cubic V$_{6}$NiAs (No. 200) by r²SCAN -> mean net atomic charge of V from Bader analysis 0.49 e, mean net atomic charge of Ni from Bader analysis -1.40 e, mean net atomic charge of As from Bader analysis -1.54 e
tetragonal Y$_{2}$Sc$_{2}$In$_{2}$O (No. 139) by r²SCAN -> average volume per atom 22.4 Å³/atom
monoclinic C$_{14}$H$_{16}$N$_{2}$NiO$_{6}$ (No. 14) by r²SCAN+rVV10 -> electric field gradient V$_{zz}$ at N -6.78 ×10²¹ V/m², EFG asymmetry parameter η at the N site 0.08, magnitude of C$_{Q}$(N) 3.35 MHz, highest-frequency N NQR line 2.58 MHz, electric field gradient V$_{zz}$ at Ni -6.13 ×10²¹ V/m², EFG asymmetry parameter η at the Ni site 0.90
SrAuSn (C2/m) by r²SCAN -> interband ε$_{2}$ averaged over 800–2500 nm 20